First-principles data

[DFT-HSE06] HfZrO4 in Pc, Fe substitutional on Hf (FeHf), polar orthorhombic phase, Hf and Zr in alternate (001) planes, charge -1, spin 5/2, about C1 symmetry, nucleus: O with 1 Fe at 1.97 Å, 1 Hf at 2.14 Å and 1 Zr at 2.14 Å, 1.97 Å from the atom with the most spin: ¹⁷O isotropic hyperfine coupling constant = -12.0 MHz, anisotropic part b of the ¹⁷O hyperfine interaction (A∥ = a_iso + 2b) = -2.20 MHz, CQ(¹⁷O) = 2.26 MHz, nuclear quadrupole coupling asymmetry η = 0.85, integrated spin magnetization in the atom's Voronoi volume = 0.143 electrons, site-projected net spin of s character (PAW sphere) = 0.008 electrons
[ωB97M-V/SMD//B3LYP-D4] splitting of the Si–Cl bond in SiH2(SiH3)–Cl (a cluster mimicking Si after halogen-based etching) by molecular water under aqueous conditions, neat H₂O, associative path, 3 added explicit H₂O (remark: this method missed its lab check): Gibbs free energy of the reactant complex relative to the separated reactants at 25 °C = 18.9 kJ mol⁻¹, ΔG(separated reactants → intermediate adduct) at 25 °C = 16.3 kJ mol⁻¹, Gibbs energy change from the separated reactants to transition state 2 (Si–Cl bond scission accompanied by 2 hydrogen transfers) at 25 °C = 21.5 kJ mol⁻¹, G_rel of the product complex (25 °C, reference: infinitely separated reactants) = 3.8 kJ mol⁻¹
[scalar-relativistic MP2] two-atom system of uncharged P and Cl in free space, head-on approach along the lowest potential curve found, at the stated c.m. energy (remark: not checked against measurements): distance of closest approach r0 at E = 1000 eV = 0.4284 Å, distance of closest approach r0 at E = 3000 eV = 0.2632 Å
[r²SCAN+rVV10] NaCl-type Al0.75Sc0.25N with Gd substituting 16.7% of the cations, zero pressure, one Al28Sc12Gd8N48 SQS: N effective coordination number = 5.2, mean N bond length = 2.125 Å